Simulation summary

At the r2SCAN level, YbTl2Cl4 (space group I4/mmm) (using the Cs2YbCl4 cell parameters) shows an average nearest-neighbor distance ⟨d_NN⟩ of 2.900 Å and a mean distance between the thallium site and the 9 closest atoms of 3.710 Å.

At the r2SCAN level, cubic BAs (space group F-43m) (+1.6% uniaxial strain along [110], other dimensions held) shows an average nearest-neighbor distance ⟨d_NN⟩ of 2.076 Å, a smallest first-neighbour distance of arsenic of 2.076 Å and a d_max from As to its first coordination shell of 2.091 Å.

According to r2SCAN, GaAl3C2O2 (space group Fmm2) (+1.6% [010] uniaxial strain, lateral dimensions fixed) has an average nearest-neighbor distance ⟨d_NN⟩ of 1.917 Å, a smallest first-neighbour distance of gallium of 1.907 Å and a d_max from Ga to its first coordination shell of 1.907 Å.

According to r2SCAN, LuBrI2 (space group P21/m) (using the LaBrI2 cell parameters) has an average nearest-neighbor distance ⟨d_NN⟩ of 3.085 Å and a mean distance between the lutetium site and the 9 closest atoms of 3.271 Å.

At the r2SCAN level, Cs6OSe2 (space group P-3m1) (using the Cs6OPo2 cell parameters) shows an average nearest-neighbor distance ⟨d_NN⟩ of 3.087 Å and a mean distance between the selenium site and the 12 closest atoms of 4.131 Å.

At the r2SCAN level, Pb2HfSnO6 (space group Imm2) (on the lattice of Pb2HfTiO6) shows an average nearest-neighbor distance ⟨d_NN⟩ of 2.086 Å and a mean distance between the tin site and the 6 closest atoms of 2.049 Å.

According to r2SCAN, AlGaIn2As4 (space group I-4) (using the In2GaAlP4 cell parameters) has an average nearest-neighbor distance ⟨d_NN⟩ of 2.418 Å and a mean distance between the arsenic site and the 4 closest atoms of 2.462 Å.

According to HSE06, AlGaSSe2 (space group Cc) ((001)-plane biaxial strain: -4.5%, cell clamped out of plane) has an average nearest-neighbor distance ⟨d_NN⟩ of 2.266 Å, a smallest first-neighbour distance of aluminum of 2.173 Å and a d_max from Al to its first coordination shell of 2.417 Å.